Calculated properties

compound	space group	system	theory	result	observed
Ba4Hf3O10	I4/mmm	+1.5% shear, axes [100] and [001]	PET-OMat-S (machine-learned potential)	lowest optical phonon at the zone centre (negative if imaginary) 52.08 cm⁻¹	-
ordered SnS0.5Se1.5	P-3m1	-	rVV10	lowest optical phonon at the zone centre (negative if imaginary) 52.36 cm⁻¹	-
Cr3C	Immm	-	HSEsol	lowest optical phonon at the zone centre (negative if imaginary) 176.3 cm⁻¹	-
YPd2Sn	Fm-3m	-	r2SCAN meta-GGA	lowest optical phonon at the zone centre (negative if imaginary) 60.08 cm⁻¹	-
Ti2Sn	P63/mmc	biaxial ε∥ = +1.5%, (0001) plane	DFT (PBEsol)	lowest optical phonon at the zone centre (negative if imaginary) 76.77 cm⁻¹	-
Ti2PtPdGa2	P-6m2	P = 4 GPa	HSE06 hybrid DFT	lowest optical phonon at the zone centre (negative if imaginary) 75.75 cm⁻¹	-
Mg2PdSi2	P4/mbm	-	PET-OMAD-S (machine-learned potential)	lowest optical phonon at the zone centre (negative if imaginary) 62.76 cm⁻¹	-
NaCl-type scandium monosulfide	-	-1.5% [001] uniaxial strain	r2SCAN meta-GGA	lowest optical phonon at the zone centre (negative if imaginary) 311.4 cm⁻¹	-
2H delafossite copper aluminum oxide	-	P = 4 GPa	r2SCAN meta-GGA	lowest optical phonon at the zone centre (negative if imaginary) 74.39 cm⁻¹; mean lattice thermal conductivity at 300 K 75.48 W/(m K); lattice thermal conductivity across the c axis at 300 K 68.97 W/(m K); lattice thermal conductivity along the c axis at 300 K 88.50 W/(m K); mean lattice thermal conductivity at 300 K with a single isotope of each element 76.72 W/(m K)	CuAlO2 (delafossite, R-3m) at ambient pressure: thermal conductivity 3.5 W/(m K) (298 K), thermal conductivity 3.5 W/(m K) (298 K, bulk material)
half-Heusler lithium zinc phosphide	-	-	DFT (PBEsol)	lowest optical phonon at the zone centre (negative if imaginary) 238.2 cm⁻¹	-
NaAg4Cl5	I4/mmm	+0.75% [001] uniaxial strain	HSE06 hybrid DFT	lowest optical phonon at the zone centre (negative if imaginary) 25.18 cm⁻¹	-
K3TaSeTe3	R3m	+1.6% [1-100] uniaxial strain	DFT (PBEsol)	lowest optical phonon at the zone centre (negative if imaginary) 44.61 cm⁻¹	-
YHCl2	P63/mmc	-	HSE06+D3(BJ)	lowest optical phonon at the zone centre (negative if imaginary) 27.89 cm⁻¹	-
Sc2YAlN4	P4mm	-	DFT (PBEsol)	lowest optical phonon at the zone centre (negative if imaginary) -176.8 cm⁻¹	-
Ti2TaNbCu8	C2/m	-	PET-OMAD-S (machine-learned potential)	lowest optical phonon at the zone centre (negative if imaginary) 74.70 cm⁻¹	-
ScIr2AuB2	Cmmm	-	DFT (PBEsol)	lowest optical phonon at the zone centre (negative if imaginary) -47.64 cm⁻¹	-
OsPt5	Cmmm	-	MACE-MPA-0 (machine-learned potential)	lowest optical phonon at the zone centre (negative if imaginary) 94.82 cm⁻¹	-
Ca3AuAl3Si2	P-62m	-	DFT (PBEsol)	lowest optical phonon at the zone centre (negative if imaginary) 102.7 cm⁻¹	-
AlIn2Se2P2	C2/m	-	r2SCAN meta-GGA	lowest optical phonon at the zone centre (negative if imaginary) -81.79 cm⁻¹	-
stannite Cu2HgSnSe4	I-42m	+4.5% shear strain between [001] and [110]	DFT (PBEsol)	lowest optical phonon at the zone centre (negative if imaginary) 35.74 cm⁻¹	-
Ca2SnF8	C2/m	+2.25% shear, axes [010] and [001]	DFT (PBEsol)	lowest optical phonon at the zone centre (negative if imaginary) 101.9 cm⁻¹; mean electronic relative permittivity 2.299; long-wavelength refractive index (mean over directions) 1.516	-
RbNaHgF6	P312	-	SevenNet-0 (machine-learned potential)	lowest optical phonon at the zone centre (negative if imaginary) 44.65 cm⁻¹	-
ZnCd4SSe4	Imm2	-	MACE-MPA-0 (machine-learned potential)	lowest optical phonon at the zone centre (negative if imaginary) 33.03 cm⁻¹	-
NbNi4	I4/m	-	MACE-MPA-0 (machine-learned potential)	lowest optical phonon at the zone centre (negative if imaginary) 157.5 cm⁻¹	-
Zn3In2O6	R3m	-	DFT (PBEsol)	lowest optical phonon at the zone centre (negative if imaginary) 52.28 cm⁻¹	-
Fe6ZnGe	P4/mmm	(001) biaxial strain, ε∥ = +1.6%, ε⊥ = 0	DFT (PBEsol)	lowest optical phonon at the zone centre (negative if imaginary) 151.4 cm⁻¹	-
Cd2Zn3S2Se3	R3m	biaxial ε∥ = +1%, (11-20) plane	PET-OMAD-S (machine-learned potential)	lowest optical phonon at the zone centre (negative if imaginary) 30.74 cm⁻¹	-
VB2 (vanadium diboride)	R-3m	-0.8% [0001] uniaxial strain	SevenNet-0 (machine-learned potential)	lowest optical phonon at the zone centre (negative if imaginary) 180.6 cm⁻¹	-
CaLaSe2	P4/mmm	-	PET-OMAD-S (machine-learned potential)	lowest optical phonon at the zone centre (negative if imaginary) 69.03 cm⁻¹	-
SnSi2	I41/amd	biaxial ε∥ = -2.25%, (001) plane	r2SCAN meta-GGA	lowest optical phonon at the zone centre (negative if imaginary) 71.00 cm⁻¹; mean lattice thermal conductivity at 300 K 47.16 W/(m K); lattice thermal conductivity across the c axis at 300 K 52.99 W/(m K); lattice thermal conductivity along the c axis at 300 K 35.49 W/(m K); mean lattice thermal conductivity at 300 K with a single isotope of each element 54.27 W/(m K)	-
α-cristobalite germanium dioxide	P41212	-	HSE06 hybrid DFT	lowest optical phonon at the zone centre (negative if imaginary) 62.07 cm⁻¹	-
CsGaAsH	P3m1	-	DFT (PBEsol)	lowest optical phonon at the zone centre (negative if imaginary) 66.79 cm⁻¹	-